Computed values

Fe2Co, film with its surfaces parallel to the (001) planes, about 12 Å thick ({110} on the underlying cubic axes), with Mo for the outermost Fe | PBEsol | work function: 5.17 eV
(110)-oriented RhCo4 surface in I4/m, no. 87, 4.0 Å film | r2SCAN | work function: 4.21 eV
(11-20)-oriented CuZn surface in R-3m, no. 166, 3.9 Å film | PBEsol | work function: 4.10 eV
Sb4S3SeTe2, neutral missing Te atom (v_Te) (6-fold site) in a sheet, 20-atom cell | PBEsol (remark: doubtful) | work function: 4.57 eV
(100)-oriented MoGaAs surface in I4mm, no. 107, 8.2 Å film | PBEsol | work function: 4.52 eV
(111)-oriented L12 CuNi3 surface, 4.0 Å film | PBE | work function: 4.96 eV
(111)-oriented Mg3Cd surface in Pm-3m, no. 221, 7.5 Å film | LDA | work function: 4.05 eV
(010)-oriented HfTiSi2 surface in P2_1/m, no. 11, 7.4 Å film | LDA | work function: 3.77 eV
(311)-oriented nickel surface, 8.3 Å film | PBE | work function: 4.30 eV; vs experiment: Ni (Fm-3m): work function 5.15 eV (clean metal electrode)
CaFe2PAs in I4mm, (100) surface, 7.7 Å film | PBE (remark: doubtful) | work function: 3.72 eV
(100)-oriented TiAg surface in P4/nmm, no. 129, 4.3 Å film | LDA | work function: 4.20 eV
Sr4As2O in I4/mmm, (100) surface, 7.2 Å film | PBEsol | work function: 2.96 eV